Calculated properties

A neutral Zn vacancy in BaZn3Al2 [Pnma] (Zn-rich) was studied in DFT (r2SCAN), where its E_form equals 0.55 eV.
Within DFT (r2SCAN), a neutral O vacancy in Cu3TiO4 [C2/m] (O-rich) is found to have an E_form of 3.31 eV.
Within r2SCAN+U, a neutral O vacancy (V(O)) in monoclinic LiMg3NiO5 [Cm] (O-rich) is found to have an E_form of 2.63 eV.
Within r2SCAN+U, a neutral Ni vacancy (V(Ni)) in monoclinic Li4NiFeSc4O10 [C2/c] (Ni-rich) is found to have an E_form of 0.49 eV.
A neutral In vacancy (V(In)) in orthorhombic Sc2InO [Cmcm] (In-rich) was studied in DFT (r2SCAN), where its E_form equals 2.41 eV.
A neutral O vacancy (Vac(O)) in monoclinic Ti3VO6 [Pc] (O-rich) was studied in DFT (r2SCAN), where its E_form equals 6.05 eV.
Within DFT (r2SCAN), a neutral O vacancy (V(O)) in monoclinic Ba2Sn3O8 [C2/m] (O-rich) is found to have an E_form of 4.11 eV.
A neutral Sb vacancy (V(Sb)) in orthorhombic BaSb2Te4 [Pnma] (Sb-rich) was studied in r2SCAN+rVV10, where its E_form equals 1.35 eV.